First-principles data

r2SCAN + SOC run on hexagonal Nb4AlC3 [P6_3/mmc, hexagonal] (remark: The undoped crystal's own electrons and holes change the coefficient by 10 μV/K or more up to 10²¹ per cm³ at 300 K, up to 10²¹ at 600 K and up to 10²¹ at 900 K, and the second set's often at heavier doping and lower temperature too. Those values, of which some even have their sign reversed, hang on the overlap, and on giving electrons and holes the same relaxation time. r2SCAN can close a real gap. HSE06 gives these bands no gap) finished: Seebeck coefficient at zero doping and 300 K with 1/τ(E) ∝ DOS(E) = 1 uV/K, Seebeck coefficient at zero doping and 600 K with 1/τ(E) ∝ DOS(E) = -4 uV/K, Seebeck coefficient at zero doping and 900 K with 1/τ(E) ∝ DOS(E) = -7 uV/K
HSE06 + SOC run on tetragonal Hg2GeSiAs4 [I-4, tetragonal] finished: Seebeck coefficient at zero doping and 300 K with 1/τ(E) ∝ DOS(E) = -178 uV/K, Seebeck coefficient at zero doping and 600 K with 1/τ(E) ∝ DOS(E) = -87 uV/K, Seebeck coefficient at zero doping and 900 K with 1/τ(E) ∝ DOS(E) = -60 uV/K
HSE06 + SOC run on monoclinic Sn5Se7 [C2/m, monoclinic] finished: Seebeck coefficient at zero doping and 300 K with 1/τ(E) ∝ DOS(E) = 21 uV/K
HSE06 + SOC run on tr6-CaSi2 finished: Seebeck coefficient at zero doping and 300 K with 1/τ(E) ∝ DOS(E) = -9 uV/K
HSE06 run on rhombohedral RbNdTe2 [R-3m, rhombohedral] finished: Seebeck coefficient at zero doping and 900 K with 1/τ(E) ∝ DOS(E) = -50 uV/K
r2SCAN + SOC run on Cu2ZrSeS2 [C2/m] (remark: The undoped crystal's own electrons and holes change the coefficient by 10 μV/K or more up to 10¹⁸ per cm³ at 600 K and up to 10¹⁹ at 900 K, and the second set's often at heavier doping and lower temperature too. Those values hang on the gap, and on giving electrons and holes the same relaxation time. r2SCAN usually makes a gap too narrow. HSE06 gives these bands a gap of 1.23 eV) finished: Seebeck coefficient at zero doping and 300 K with 1/τ(E) ∝ DOS(E) = 368 uV/K, Seebeck coefficient at zero doping and 600 K with 1/τ(E) ∝ DOS(E) = 39 uV/K
HSE06 + SOC run on cubic Sr4Bi6O19 [I23, cubic] (remark: The holes are so heavy that they may hop rather than move in bands, which the calculation assumes) finished: Seebeck coefficient at zero doping and 900 K with 1/τ(E) ∝ DOS(E) = -792 uV/K
r2SCAN + SOC run on MgNi3B2 [P6422] (remark: The undoped crystal's own electrons and holes change the coefficient by 10 μV/K or more up to 10²¹ per cm³ at 300 K, up to 10²¹ at 600 K and up to 10²¹ at 900 K, and the second set's often at heavier doping and lower temperature too. Those values hang on the overlap, and on giving electrons and holes the same relaxation time. r2SCAN can close a real gap) finished: Seebeck coefficient at zero doping and 900 K with 1/τ(E) ∝ DOS(E) = 8 uV/K
HSE06 + SOC run on half-Heusler ZrCoBi finished: Seebeck coefficient at zero doping and 600 K with 1/τ(E) ∝ DOS(E) = 570 uV/K, Seebeck coefficient at zero doping and 900 K with 1/τ(E) ∝ DOS(E) = 194 uV/K
HSE06 + SOC run on orthorhombic CuCoPtS4 [Imma, orthorhombic] finished: Seebeck coefficient at zero doping and 600 K with 1/τ(E) ∝ DOS(E) = -768 uV/K, Seebeck coefficient at zero doping and 900 K with 1/τ(E) ∝ DOS(E) = -530 uV/K
HSE06 + SOC run on KAuSe2 [P4/mbm] finished: Seebeck coefficient at zero doping and 900 K with 1/τ(E) ∝ DOS(E) = -240 uV/K
HSE06 + SOC run on cubic LuN [Fm-3m, cubic] finished: Seebeck coefficient at zero doping and 600 K with 1/τ(E) ∝ DOS(E) = -445 uV/K, Seebeck coefficient at zero doping and 900 K with 1/τ(E) ∝ DOS(E) = -341 uV/K
HSE06 + SOC run on rhombohedral GaGeS [R-3m, rhombohedral] finished: Seebeck coefficient at zero doping and 300 K with 1/τ(E) ∝ DOS(E) = -926 uV/K
r2SCAN + SOC run on orthorhombic BaCu2S2 finished: Seebeck coefficient at zero doping and 600 K with 1/τ(E) ∝ DOS(E) = 128 uV/K
HSE06 + SOC run on rhombohedral Ga2S3 [R-3m, rhombohedral] finished: Seebeck coefficient at zero doping and 600 K with 1/τ(E) ∝ DOS(E) = -841 uV/K, Seebeck coefficient at zero doping and 900 K with 1/τ(E) ∝ DOS(E) = -568 uV/K
HSE06 + SOC run on orthorhombic BiInS3 [Pnma, orthorhombic] finished: Seebeck coefficient at zero doping and 900 K with 1/τ(E) ∝ DOS(E) = -987 uV/K
HSE06 + SOC run on trigonal Ca3TeSe2 [P-3m1, trigonal] finished: Seebeck coefficient at zero doping and 900 K with 1/τ(E) ∝ DOS(E) = -79 uV/K
r2SCAN + SOC run on tetragonal Ag2SnF6 [P4_2/mnm, tetragonal] (remark: The undoped crystal's own electrons and holes change the coefficient by 10 μV/K or more up to 10¹⁸ per cm³ at 900 K, and the second set's often at heavier doping and lower temperature too. Those values hang on the gap, and on giving electrons and holes the same relaxation time. r2SCAN usually makes a gap too narrow. HSE06 gives these bands a gap of 3.17 eV; The holes are so heavy that they may hop rather than move in bands, which the calculation assumes) finished: Seebeck coefficient at zero doping and 900 K with 1/τ(E) ∝ DOS(E) = -879 uV/K
r2SCAN + SOC run on tetragonal Be4Te3Se [P-4m2, tetragonal] finished: Seebeck coefficient at zero doping and 900 K with 1/τ(E) ∝ DOS(E) = -57 uV/K
HSE06 + SOC run on orthorhombic Sr3GaP3 [Cmce, orthorhombic] finished: Seebeck coefficient at zero doping and 600 K with 1/τ(E) ∝ DOS(E) = -875 uV/K
HSE06 + SOC run on trigonal Sb2Te3 [P-3m1, trigonal] finished: Seebeck coefficient at zero doping and 300 K with 1/τ(E) ∝ DOS(E) = 71 uV/K, Seebeck coefficient at zero doping and 900 K with 1/τ(E) ∝ DOS(E) = 2 uV/K
HSE06 + SOC run on TiFeCoAl [F-43m] finished: Seebeck coefficient at zero doping and 900 K with 1/τ(E) ∝ DOS(E) = 708 uV/K
HSE06 + SOC run on monoclinic LaBiS3 [P2_1/m, monoclinic] finished: Seebeck coefficient at zero doping and 600 K with 1/τ(E) ∝ DOS(E) = -968 uV/K
HSE06 + SOC run on γ-In2Se3 finished: Seebeck coefficient at zero doping and 900 K with 1/τ(E) ∝ DOS(E) = -1020 uV/K